Calculated properties

rhombohedral Cs$_2$SnBr$_3$I$_3$ (R3m, rhombohedral), ε$_{biax}$ = +2% in the (11$\bar{2}$0) plane, all other strains zero
functional: r2SCAN meta-GGA
mean distance to the nearest neighbour: 3.032 Å
shortest distance from Br to its first shell of neighbours: 2.641 Å
longest distance from Br to its first shell of neighbours: 2.645 Å

CuGaSiO4 (Cc, monoclinic), ε_biax = -1% in the (001) plane
functional: r2SCAN meta-GGA
calculated smallest direct gap: 1.246 eV

t-ZrO$_2$, (100) biaxial strain, ε = -3%
functional: mBJ
calculated band gap: 4.86 eV
measured: unstrained ZrO2 (tetragonal, P42/nmc): band gap 5.8 eV

Al2PAs (R3m)
functional: GGA-PBE
lattice constant a: 3.971 Å
lattice constant c: 19.46 Å
density: 2.997 g/cm³
mean distance to the nearest neighbour: 2.410 Å

monoclinic FeOCl (P2/c, monoclinic), uniaxial strain ε = -1% along [100]
functional: rVV10
longest distance from Cl to its first shell of neighbours: 2.366 Å
mean transverse strain: 0.357 %

cubic NbV$_3$In$_2$B (Fd$\bar{3}$m, cubic)
functional: GGA-PBE
energy of formation: 0.24 eV per atom

tetragonal Ir$_5$Sn$_7$ (I4mm, tetragonal)
functional: vdW-DF
energy of formation: -0.10 eV per atom

orthorhombic WMoSiN (Pmm2, orthorhombic)
functional: GGA-PBE
energy of formation: -0.11 eV per atom

monoclinic PdPtI$_4$ (Pc, monoclinic)
functional: GGA-PBEsol
remark: doubtful
mean electron mass: 0.49 electron masses

tetragonal CrMoC$_2$ (P4/mmm, tetragonal), at the lattice parameters of CrTaC$_2$
functional: PET-OMat-S (machine-learned potential)
elastic constant C44: 97.03 GPa

orthorhombic CoNiB (Fmmm, orthorhombic), pressurized to 8 GPa
functional: GGA-PBEsol
net moment: 0.15 μB per atom

Sn3Ge3As8 (R-3m), at 0.5 GPa
functional: r2SCAN meta-GGA
change in volume: -0.813 %

triclinic SnGeSi$_2$O$_8$ (P1, triclinic), uniaxial strain ε = -0.75% along [001]
functional: GLLB-SC
mean electron mass: 0.82 electron masses

trigonal InGaAlP$_3$ (P3m1, trigonal)
functional: GGA-PBEsol
transverse speed of sound in a polycrystal: 3.288 km/s
elastic Debye temperature: 389.4 K

orthorhombic NaOH (Pbcm, orthorhombic), (010) biaxial strain, ε = -0.75%
functional: HSE06@PBE
calculated smallest direct gap: 5.288 eV

Zr2GeSiO8 (I-4), -2.4% uniaxial strain along [110]
functional: MACE-MPA-0+D3(BJ) (machine-learned potential)
energy relative to the unstrained cell: 5.294 meV/atom
uniaxial stress, positive in tension: -6.795 GPa

orthorhombic LuGaPAs (Pmm2, orthorhombic), ε$_{biax}$ = +1.6% in the (010) plane, all other strains zero
functional: GGA-PBE
energy relative to the unstrained cell: 5.644 meV/atom
mean in-plane stress, positive in tension: 2.031 GPa

NbVC (P3m1)
functional: MACE-MPA-0 (machine-learned potential)
energy of formation: -0.47 eV per atom

Nb3AsP2 (Cm), Cm order with 42% unlike pairs
functional: GGA-PBE
density of states within about 0.4 eV of the Fermi level: 0.315 states/eV per atom

monoclinic HfSn$_3$O$_8$ (Cm, monoclinic)
functional: MACE-MPA-0+D3(BJ) (machine-learned potential)
volume: 14.3 Å³ per atom

tetragonal TaMoN (P4/nmm, tetragonal)
functional: GGA-PBEsol
resistivity times mean free path, ρλ (along c): 69.21 10⁻¹⁶ Ω m²

hexagonal VNbC$_2$ (P$\bar{6}$m2, hexagonal), (0001) biaxial strain, ε = -3%
functional: r2SCAN meta-GGA
density of states within about 0.2 eV of the Fermi level: 0.529 states/eV per atom
mean Fermi velocity: 3.637 10⁵ m/s
energy relative to the unstrained cell: 31.48 meV/atom
mean in-plane stress, positive in tension: -17.67 GPa

monoclinic Pt$_2$PAsSe$_6$ (Cm, monoclinic)
functional: TPSS
density of states within about 0.2 eV of the Fermi level: 0.568 states/eV per atom

Heusler LiPd$_2$Ga (Fm$\bar{3}$m, cubic)
functional: r2SCAN meta-GGA
remark: without LO-TO splitting
top optical phonon: 411 cm⁻¹

hcp Co (P63/mmc), +2% uniaxial strain along [0001]
functional: GGA-PBEsol
mean transverse strain: -0.399 %

cubic LiNi (Pm$\bar{3}$m, cubic)
functional: GGA-PBE
mean Fermi velocity: 3.767 10⁵ m/s

monoclinic CoZnO$_2$ (Cm, monoclinic), (001) biaxial strain, ε = -0.75%
functional: GGA-PBEsol
density of states within about 0.4 eV of the Fermi level: 0.362 states/eV per atom
largest spin moment on one atom: 2.259 μB
energy relative to the unstrained cell: 0.950 meV/atom
mean in-plane stress, positive in tension: -1.671 GPa

tetragonal HfZr$_2$VN$_4$ (P4mm, tetragonal), ε$_{biax}$ = +2% in the (001) plane, all other strains zero
functional: MACE-MPA-0 (machine-learned potential)
energy relative to the unstrained cell: 15.84 meV/atom
mean in-plane stress, positive in tension: 10.46 GPa

monoclinic TiSi$_2$O$_6$ (C2, monoclinic), (001) biaxial strain, ε = -1.6%
functional: GGA-PBEsol
longest distance from Ti to its first shell of neighbours: 1.808 Å

CsBr (Fm-3m), on the lattice of CsCl
functional: GGA-PBEsol
mean electron mass: 0.34 electron masses

tetragonal Mg$_2$ZrTiO$_6$ (I4/m, tetragonal)
functional: GGA-PBE
remark: without LO-TO splitting
top optical phonon: 866 cm⁻¹

monoclinic Sr$_4$Cr$_6$TeO$_{16}$ (C2, monoclinic)
functional: PBE+U
energy of formation: -2.27 eV per atom